- hydrolysis of the Si–N bond in the silicon nitride cluster model Si(OH)3-N(SiH3)2 by water in aqueous solution, associative pathway in pure water, 3 extra explicit H2O: r2SCAN-D4/SMD//B3LYP-D4 (remark: this method missed its lab check) Gibbs free energy of the reactant complex relative to the separated reactants at 25 °C 4.0 kJ mol⁻¹, ΔG of the first intermediate (adduct) vs. separated reactants at 25 °C 85.4 kJ mol⁻¹, relative free energy of the second transition structure (H transfer) at 25 °C, with the sum of the isolated reactants set to zero 87.9 kJ mol⁻¹, relative Gibbs energy of the adduct INT2 (25 °C, separated reactants as zero) 48.7 kJ mol⁻¹, free energy at 25 °C of the third activated complex (cleavage of the Si-N bond) with the separated reactants taken as zero 50.3 kJ mol⁻¹, G(product complex) − G(separated reactants) at 25 °C -19.6 kJ mol⁻¹
- unmodified HfO2(-111) in the monoclinic phase, ordered monolayer of the sulfonic acid C4H10O3S (R-SO3H → RSO3* + H*, R = butyl, H* on a surface anion), surface density 2.29 molecules per nm², 1 in each cell: r2SCAN+rVV10 on rev-vdW-DF2 geometries (remark: this kind of calculation missed its lab check; such changes were mostly too negative) work function change upon coating (vacuum level shift, no band bending) -1.32 eV